[LAK on r2SCAN geometries] amorphous InGaZnO₄ with a low mass density of 5.24 g cm⁻³, In atom (bonded to 6 O; 2.87 Å from the defect) at interstitial H (charge +1; as a hydroxyl; nearest metals Ga at 2.5 Å, Zn at 2.7 Å, In at 2.9 Å, Ga at 3.0 Å and In at 3.0 Å) (remark: such values missed their lab check, which had only other elements; a learned potential made the glass): ¹¹⁵In nuclear quadrupole coupling constant (C_Q) = -205 MHz